In5AsSb4 in R3m, +4.5% biaxial strain in the (0001) plane / DFT-PBEsol / DOS near EF (about ±0.2 eV) 0.092 states/eV per atom / ΔE vs. the undeformed cell 34.66 meV atom⁻¹ / avg. in-plane stress (+ = tension) 3.447 GPa
La₂Ni₂SnSiAs₂ in P4mm, no. 99 / DFT-r2SCAN / DOS near EF (about ±0.2 eV) 0.568 states/eV per atom
Hg₃Cd₂Te₅ in R-3m, no. 166, fixed Hg₃Zn₂Te₅ cell / SG4 (remark: doubtful: the k-mesh, or the interpolation on it, may be too coarse) / DOS near EF (about ±0.2 eV) 0.461 states/eV per atom
Pb₂Si₅C in P3m1, no. 156 / DFT-r2SCAN / DOS near EF (about ±0.2 eV) 0.285 states/eV per atom
SnCd₄Se₄Te in R3m, no. 160 / DFT-r2SCAN / DOS near EF (about ±0.2 eV) 0.126 states/eV per atom
rutile TaO2 in P42/mnm, +1.5% uniaxial strain along [100] / LAK / DOS near EF (about ±0.2 eV) 0.341 states/eV per atom
LaZnPb in P6₃mc, no. 186 / DFT-PBEsol / DOS near EF (about ±0.2 eV) 0.685 states/eV per atom
B2 TaRu in Pm-3m, at 1.5 GPa / DFT (LDA) / DOS near EF (about ±0.2 eV) 1.480 states/eV per atom / average Fermi velocity 3.630 10⁵ m/s